## InGaZnO4 with an amorphous structure, O atom (neighbours Ga at 1.80 Å (which has 4 O), Ga at 1.92 Å (5 O), In at 2.05 Å (6 O); 3.41 Å from the defect) at an O vacancy (charge +2; the missing O was bonded to 2 Ga and 1 Zn; nearest metals Ga at 2.3 Å, Zn at 2.6 Å, Ga at 3.0 Å, Ga at 3.4 Å and Zn at 3.4 Å), 1 eV broadening, energy scale calibrated to ZnO's measured peak
r2SCAN with half a core hole results
remark: such values missed their lab check; a learned potential made the glass
onset of the O K-edge absorption (where the cross-section reaches 0.25 Mb): 532.49 eV
centroid of the O K-edge absorption (over 528 to 548 eV): 539.49 eV
peak energy of the O K-edge absorption (1st of 2 peaks): 534.7 eV
peak energy of the O K-edge absorption (2nd of 2 peaks): 539.2 eV